DFT results

Compound & Symmetry & System & Method & Result & lab value \\
\hline
HfSn3Se8 & P-3m1 & - & PBE+D3(BJ) & cell parameter a 7.630 angstrom; unit-cell edge length c 6.027 angstrom; density ρ 6.374 g/cm3; average nearest-neighbor distance 2.700 angstrom & - \\
HfNbTi2Si4 & Pmmm & - & r2SCAN & cell parameter a 3.648 angstrom; unit-cell edge length b 4.514 angstrom; unit-cell edge length c 7.558 angstrom; density ρ 6.397 g/cm3; average nearest-neighbor distance 2.601 angstrom; shortest bond length from Si to its first coordination sphere 2.568 angstrom & - \\
AlGaInP$_3$ & No. 156 & - & PBE & cell parameter a 3.998 angstrom; unit-cell edge length c 9.811 angstrom; density ρ 3.722 g/cm3; average nearest-neighbor distance 2.407 angstrom & - \\
wurtzite AlP & No. 186 & under an applied pressure of 8 GPa & PBEsol & cell parameter a 3.761 angstrom; unit-cell edge length c 6.180 angstrom; density ρ 2.543 g/cm3; average nearest-neighbor distance 2.306 angstrom; shortest bond length from Al to its first coordination sphere 2.306 angstrom; longest Al–X distance (X = first-shell neighbor) 2.314 angstrom & AlP (cubic, F-43m) at ambient pressure: density 2.4 g/cm³ (300 K) \\
BaO$_3$Sn & No. 74 & +0.8% axial strain in the [001] direction & PBEsol & cell parameter a 5.825 angstrom; unit-cell edge length b 8.234 angstrom; unit-cell edge length c 5.898 angstrom; density ρ 7.138 g/cm3; average nearest-neighbor distance 2.220 angstrom; shortest bond length from Sn to its first coordination sphere 2.062 angstrom & unstrained BaO3Sn (cubic, Pm-3m): density 7.24 g/cm³ (298 K) \\
LiBi2NbO6 & Pm & +3% biaxial strain in the (010) plane & PBEsol & cell parameter a 5.549 angstrom; unit-cell edge length b 3.654 angstrom; unit-cell edge length c 8.284 angstrom; density ρ 6.124 g/cm3; average nearest-neighbor distance 2.027 angstrom; shortest bond length from Li to its first coordination sphere 1.958 angstrom & - \\
PtS$_4$Zr & No. 10 & +2% axial strain in the [001] direction & PBE+D3(BJ) & cell parameter a 5.586 angstrom; unit-cell edge length b 3.602 angstrom; unit-cell edge length c 5.949 angstrom; density ρ 5.755 g/cm3; average nearest-neighbor distance 2.453 angstrom; shortest bond length from S to its first coordination sphere 2.421 angstrom & - \\
ordered Hf$_{0.25}$Zr$_{0.75}$N & No. 12 & - & r2SCAN & cell parameter a 10.72 angstrom; unit-cell edge length b 3.228 angstrom; unit-cell edge length c 5.599 angstrom; density ρ 8.844 g/cm3; average nearest-neighbor distance 2.257 angstrom; lattice parameter β (conventional cell) 100.0 degrees & - \\
ordered Hf$_{0.5}$Ti$_{0.5}$O$_2$ & No. 31 & (010) plane strained biaxially by -2.4% & PBEsol & cell parameter a 3.789 angstrom; unit-cell edge length b 6.324 angstrom; unit-cell edge length c 9.002 angstrom; density ρ 4.471 g/cm3; average nearest-neighbor distance 1.870 angstrom; shortest bond length from Ti to its first coordination sphere 1.768 angstrom & unstrained Hf0.5Ti0.5O2 (Pbcn): density 7.21 g/cm³ \\
Ge$_2$Si$_2$TiV & No. 5 & - & r2SCAN & cell parameter a 4.783 angstrom; unit-cell edge length b 8.318 angstrom; unit-cell edge length c 4.891 angstrom; density ρ 5.864 g/cm3; average nearest-neighbor distance 2.535 angstrom; lattice parameter β (conventional cell) 119.1 degrees & - \\
SnGeSiN4 & Cm & +1% biaxial strain in the (001) plane & PBEsol & cell parameter a 10.30 angstrom; unit-cell edge length b 5.998 angstrom; unit-cell edge length c 5.909 angstrom; density ρ 6.153 g/cm3; average nearest-neighbor distance 1.913 angstrom; shortest bond length from N to its first coordination sphere 1.777 angstrom & - \\
SrTiO3 & Imma & -0.5% uniaxial strain along [100] & PBEsol & cell parameter a 5.480 angstrom; unit-cell edge length b 7.787 angstrom; unit-cell edge length c 5.531 angstrom; density ρ 5.164 g/cm3; average nearest-neighbor distance 2.079 angstrom; shortest bond length from Ti to its first coordination sphere 1.951 angstrom & unstrained SrTiO3 (Pm-3m): density 5.13 g/cm³ (specific gravity) \\